DFT results

monoclinic HfO2 [P21/c], W on Hf's site next to Zr on Hf's site, charge +1, spin 1/2, about C1 symmetry, nucleus: O with 1 W at 2.09 Å and 3 Hf at 2.19 to 2.31 Å, 2.09 Å from the atom with the most spin by HSE => isotropic ¹⁷O hyperfine constant A_iso 0.27 MHz, A_dip(¹⁷O) (A∥ = A_iso + 2A_dip) -5.74 MHz, oxygen-17 quadrupole coupling constant (QCC) -2.77 MHz, EFG asymmetry parameter η 0.20, ∫(ρ↑ − ρ↓) dV over the atom's Voronoi cell 0.041 electrons, atomic p spin population ρp (PAW sphere) 0.014 electrons